Computed values

With r2SCAN meta-GGA, we obtain for the Y-Ag-In compound YAgIn6 [Cmmm] an interband imaginary permittivity ε″ at 3 eV of 9.8 and an interband imaginary permittivity ε″ at 5 eV of 3.3.

Calculations on Ho2Cr2C3 (holmium chromium carbide) [C2/m] with r2SCAN meta-GGA yield an elastic constant C11 of 263 GPa, an elastic constant C12 of 96.1 GPa, an elastic constant C13 of 107 GPa, an elastic constant C22 of 267 GPa, an elastic constant C23 of 105 GPa and an elastic constant C33 of 295 GPa.